Computed values

Q: What does rev-vdW-DF2 give for Mo_2 on Si(111) terminated with 1 ML CH₃, counted as one CH₃ per top Si atom (best structure from the search, no reaction with the substrate) (remark: the same calculation in r2SCAN+rVV10 missed its lab check; rests on an intact structure that is metastable against reacting with the surface)?
A: The formation energy per atom relative to the bulk metal is 4.38 eV and the energy released per atom on forming the adsorbed cluster from free gas-phase atoms (positive if exothermic) is 2.38 eV.

Task: estimate the GGA-PBEsol result for Rh_2 on the (101) surface of α-cristobalite SiO₂ bearing 4.9 F atoms per nm² (best structure from the search, no reaction with the substrate) (remark: the same calculation in r2SCAN+rVV10 missed its lab check; rests on an intact structure that is metastable against reacting with the surface; the flat form isn't level).
Answer: formation energy per atom relative to the bulk metal 4.63 eV and energy released per atom on forming the adsorbed cluster from free gas-phase atoms (positive if exothermic) 2.04 eV